Task: estimate the r2SCAN+rVV10 result for LiBi₂Cl₇ (P-1, #2).
Answer: electron density-of-states effective mass 1.0 m_0, 300 K effective density of conduction-band states NC 2.7e+19 cm⁻³, ΔE to next CB 0.41 eV, hole effective mass mh* 2.0 m_0, hole density-of-states effective mass 3.4 m_0 and valence band effective density of states Nv at 300 K 1.6e+20 cm⁻³

Q: What does r2SCAN+rVV10 give for CsScP₂S₇ (C2, #5)?
A: The electron density-of-states effective mass is 1.7 m_0, the 300 K effective density of conduction-band states NC is 5.6e+19 cm⁻³, the ΔE to next CB is 0.40 eV, the hole effective mass mh* is 2.4 m_0, the hole density-of-states effective mass is 2.7 m_0 and the valence band effective density of states Nv at 300 K is 1.1e+20 cm⁻³.

Task: estimate the DFT-r2SCAN result for InAl₃As₄ (P-43m, #215).
Answer: electron density-of-states effective mass 0.90 m_0, 300 K effective density of conduction-band states NC 2.1e+19 cm⁻³, ΔE to next CB 0.04 eV, hole effective mass mh* 0.56 m_0, hole density-of-states effective mass 2.4 m_0 and valence band effective density of states Nv at 300 K 9.1e+19 cm⁻³

Q: What does DFT-r2SCAN give for Ba₂CdSi₂O₇ (P-42₁m, #113)?
A: The electron density-of-states effective mass is 0.49 m_0, the 300 K effective density of conduction-band states NC is 8.6e+18 cm⁻³, the ΔE to next CB is 1.56 eV, the hole effective mass mh* is 2.8 m_0, the hole density-of-states effective mass is 2.9 m_0 and the valence band effective density of states Nv at 300 K is 1.3e+20 cm⁻³.

Q: What does DFT-r2SCAN give for NaCuF₄ (P2₁/c, #14)?
A: The electron density-of-states effective mass is 18 m_0, the 300 K effective density of conduction-band states NC is 1.9e+21 cm⁻³, the ΔE to next CB is 0.00 eV, the hole effective mass mh* is 4.2 m_0, the hole density-of-states effective mass is 4.6 m_0 and the valence band effective density of states Nv at 300 K is 2.5e+20 cm⁻³.

Q: What does DFT-r2SCAN give for Eu2(CN2)Cl2 (C2/m)?
A: The electron density-of-states effective mass is 2.5 m_0, the 300 K effective density of conduction-band states NC is 9.7e+19 cm⁻³, the energy of the next same-spin conduction band above the lowest conduction band is 0.27 eV, the energy of the opposite-spin conduction band minimum above the CBM is 0.41 eV, the hole effective mass mh* is 21 m_0 and the hole density-of-states effective mass is 9.8 m_0.

Q: What does DFT-r2SCAN give for NaC₂O₂ (P2₁/c, #14)?
A: The electron density-of-states effective mass is 5.1 m_0, the 300 K effective density of conduction-band states NC is 2.9e+20 cm⁻³, the ΔE to next CB is 0.00 eV, the hole effective mass mh* is 2.9 m_0, the hole density-of-states effective mass is 4.0 m_0 and the valence band effective density of states Nv at 300 K is 2e+20 cm⁻³.

Q: What does DFT-r2SCAN give for RuAsTe (P2₁, #4)?
A: The electron density-of-states effective mass is 4.3 m_0, the 300 K effective density of conduction-band states NC is 2.3e+20 cm⁻³, the ΔE to next CB is 0.00 eV, the hole effective mass mh* is 1.1 m_0, the hole density-of-states effective mass is 1.2 m_0 and the valence band effective density of states Nv at 300 K is 3.5e+19 cm⁻³.

Task: estimate the r2SCAN+U result for La₅Mo₄O₁₆ (P1, #1).
Answer: electron density-of-states effective mass 7.1 m_0, 300 K effective density of conduction-band states NC 4.7e+20 cm⁻³, energy of the next same-spin conduction band above the lowest conduction band 0.02 eV, energy of the opposite-spin conduction band minimum above the CBM 0.20 eV, hole effective mass mh* 3.9 m_0 and hole density-of-states effective mass 3.7 m_0

Q: What does DFT-r2SCAN give for Ho(SO₄)(OH) (P2₁/c, #14)?
A: The electron density-of-states effective mass is 1.4 m_0, the 300 K effective density of conduction-band states NC is 4.1e+19 cm⁻³, the ΔE to next CB is 0.07 eV, the hole effective mass mh* is 7.8 m_0, the hole density-of-states effective mass is 6.1 m_0 and the valence band effective density of states Nv at 300 K is 3.8e+20 cm⁻³.

Q: What does r2SCAN+U give for KCeCoF₆ (P-31c, #163)?
A: The electron density-of-states effective mass is 35 m_0, the 300 K effective density of conduction-band states NC is 5.1e+21 cm⁻³, the energy of the next same-spin conduction band above the lowest conduction band is 0.00 eV, the energy of the opposite-spin conduction band minimum above the CBM is 0.12 eV, the hole density-of-states effective mass is 37 m_0 and the valence band effective density of states Nv at 300 K is 5.6e+21 cm⁻³.

Q: What does DFT-r2SCAN give for La2PN (P2/c)?
A: The electron density-of-states effective mass is 1.0 m_0, the 300 K effective density of conduction-band states NC is 2.5e+19 cm⁻³, the ΔE to next CB is 0.13 eV, the hole effective mass mh* is 0.58 m_0, the hole density-of-states effective mass is 0.86 m_0 and the valence band effective density of states Nv at 300 K is 2e+19 cm⁻³.